Task: estimate the r²SCAN+rVV10 result for a Cl atom (bonded to B, and to Hf of the surface) of intact adsorbed BCl3 on fluorinated (001)-oriented m-HfO2 slab with 7.6 bridge-bonded F atoms per nm² (at a coverage of 0.95/nm²) (remark: one of several forms of this termination; the surface is metastable, as it has a lower form; partly dissociated, with a bond stretched by over 18%).
Answer: d(Cl–B) 2.12 Å, Cl–Hf(surf) bond length 2.55 Å and perpendicular height above the outermost heavy atom of the adsorbate-free substrate 1.5 Å